Crystal  Symmetry  System  Method  Remark  Result
PrMnCo  Ima2  -  GGA-PBE  -  unit cell dimension a 5.340 Å; length of lattice vector b 7.347 Å; unit-cell parameter c 4.862 Å; density ρ 8.872 g/cc; mean nearest-neighbour (NN) spacing 2.634 Å; shortest center-to-vertex distance in the Mn coordination polyhedron 2.431 Å
HfSSe  -  nanosheet, uniaxially strained by -0.8% along a shortest lattice vector  SCAN  -  electron affinity (EA) 5.05 eV
Zn2Cd3Sn3O8  P4mm  at 3 GPa  vdW-DF-cx  -  theoretical electronic band gap 0.00 eV
NaCuCl2  R-3m, rhombohedral  -  r²SCAN  -  density ρ 3.476 g/cc; mean nearest-neighbour (NN) spacing 2.618 Å; unit cell dimension a 3.776 Å; unit-cell parameter c 18.27 Å; average Cl-site bond length (6 nearest neighbors) 2.662 Å
LiIrAl2  Fm-3m, cubic  -  r²SCAN  -  softest optical mode frequency at q = 0 (negative if unstable) 208.5 1/cm
Pb2HfSnO6  P4mm, tetragonal  -  r²SCAN  doubtful: it includes the strain energy of another functional's geometry  formation energy from the elements -2.28 eV/atom
LaAgHf2O6  P4/mmm, tetragonal  -  GGA-PBE  -  formation energy from the elements -2.98 eV/atom
K2CdZnP2  P-6m2, hexagonal  -  r²SCAN  without LO-TO splitting  highest phonon wavenumber at q = 0 (without LO–TO splitting) 326 1/cm
cubic scandium dodecaboride  -  (110)-plane biaxial strain: -2.25%, cell clamped out of plane  PET-MAD-S 1.6 (machine-learned potential)  -  strain energy 14.35 meV/atom; mean in-plane stress (negative in compression) -13.84 GPa
MnFeP2Se6  -  sheet, on the lattice of MnFeP2S6  optB86b-vdW  -  ionization energy 4.62 eV
Fe2PtNi  P2/m, monoclinic  -  GGA-PBE  -  softest optical mode frequency at q = 0 (negative if unstable) 93.74 1/cm
HfSiC2  P63mc, hexagonal  -  HSE06@PBE  -  theoretical electronic band gap 1.89 eV